With DFT (PBEsol), we obtain for BeZn$_{3}$Te$_{4}$ (space group P$\bar{4}$3m) a low-frequency dielectric constant of 10.7.
Calculations on NaSr$_{2}$AcTe$_{4}$ (space group P2/m) with HSE06 hybrid DFT yield a length of lattice vector a of 8.113 angstrom, a b of 4.749 angstrom, a lattice parameter c of 8.159 angstrom, a density ρ of 5.224 g/cc, a mean nearest-neighbour (NN) spacing of 3.299 angstrom and a β (conventional cell) of 108.9 deg.
Calculations on NaLiCuPS$_{4}$ (space group I$\bar{4}$) (-1.6% biaxial strain parallel to (001)) with HSE06 hybrid DFT yield a calculated min. direct gap of 3.583 eV.
With DFT (PBEsol), we obtain for NbIrGe (space group P$\bar{6}$m2) (remark: without LO-TO splitting) a highest phonon wavenumber at q = 0 (without LO–TO splitting) of 260 1/cm.
With r2SCAN meta-GGA, we obtain for Cs$_{2}$AgCl (space group P4/mmm) a softest optical mode frequency at q = 0 (negative if unstable) of 40.52 1/cm.
With DFT (PBEsol), we obtain for In4S3 (space group R-3m) a formation energy from the elements of -0.40 eV atom⁻¹.
With optB88-vdW, we obtain for Lu$_{5}$N$_{4}$ (space group R$\bar{3}$m) (remark: doubtful: it includes the strain energy of another functional's geometry) a formation energy from the elements of -1.86 eV atom⁻¹.
Calculations on InGaP2 (space group P3m1) (-2.25% uniaxial strain along [1-100]) with r2SCAN meta-GGA yield an average lateral strain of 0.549 %.